Simulation summary

DFT-r2SCAN run on In₂O₃ in the amorphous state, In atom (with a share of the trapped electrons; neighbours O at 2.08, 2.12, 2.31 and 2.39 Å; nearest metal In at 2.80 Å; 1.97 Å from the defect) at an O vacancy (charge 0; the missing O was bonded to 4 In; nearest metals In at 1.8 Å, In at 2.0 Å, In at 2.6 Å, In at 3.0 Å and In at 3.7 Å) (remark: such values missed their lab check, which had only other elements; a learned potential made the glass; it may ionize in a larger cell) finished: ¹¹⁵In NMR quadrupolar coupling parameter C_Q = 294 MHz, asymmetry parameter of the nuclear quadrupole interaction = 0.34